Simulation summary

## Zr2TiCrS8 (P-3m1)
rev-vdW-DF2 results
cell volume per atom: 20.0 Å3/atom